Crystal, Symmetry, Method, Net magnetic moment [μB/atom]
Sr2MnSi2O7, P-421m, r2SCAN+U, 0.00
tetragonal KCo2Se2, "I4/mmm, tetragonal", r²SCAN, 0.00
Ba2Ru3O10, C2/m, r²SCAN, 0.01
Bi3TiO7, C2221, r²SCAN, 0.03
monoclinic NiPSe3, "C2/m, monoclinic", r2SCAN+rVV10, 0.00
trigonal Nb3Br8, "P-3m1, trigonal", r2SCAN+rVV10, 0.00
NaCo(SO4)F·2H2O, P21/m, r2SCAN+U, 0.00
tetragonal BaFe2Se4, "I4/m, tetragonal", r²SCAN, 0.00
cubic CuGaCr4S8, "F-43m, cubic", r²SCAN, 0.00
orthorhombic MnPO4, "Pnma, orthorhombic", r2SCAN+U, 0.00
monoclinic Cr2VSe4, "C2/m, monoclinic", r²SCAN, 0.00
low-temperature orthorhombic La2NiO4, -, r2SCAN+U, 0.00
monoclinic Sr2CoO3Cl, "P21/m, monoclinic", r2SCAN+U, 0.00
orthorhombic Bi3CuO6, "Cmc21, orthorhombic", r²SCAN, 0.02
orthorhombic Sr3VO6, "Cmc21, orthorhombic", r²SCAN, 0.00
Li3CaMnN3, R-3, r²SCAN, 0.00
trigonal Ce2O2S, "P-3m1, trigonal", r²SCAN, 0.40
monoclinic SrCaYRuO6, "Pc, monoclinic", r²SCAN, 0.00
monoclinic CsCoF3, "C2/m, monoclinic", r2SCAN+U, 0.00
Ba2Mn2O5, Pbam, r2SCAN+U, 0.00
monoclinic Sr5Cr3O12F, "P21, monoclinic", r2SCAN+U, 0.14
grattarolaite (Fe3O3(PO4)), -, r2SCAN+U, 0.00
cubic Laves phase CaIr2, -, r²SCAN, 0.15
monoclinic GdZrF7, "P21, monoclinic", r²SCAN, 0.00